Calculated properties

| Formula | Symmetry | Case | Theory | Remark | Density of states within about 0.2 eV of the Fermi level [states/eV per atom] |
|---|---|---|---|---|---|
| trigonal SiNb2N3(10-10) | P-3m1, #164 | 7.4 Å film | PBE | - | 0.577 |
| C49 titanium disilicide(001) | - | 5.4 Å film | PBEsol | - | 0.504 |
| rhombohedral niobium(IV) selenide | R-3m, #166 | 2D slab, 1 layer | optB88-vdW | - | 0.720 |
| Cu2GaAl2 | P3m1 | (11-20) surface, 6.2 Å film | PBEsol | doubtful | 0.267 |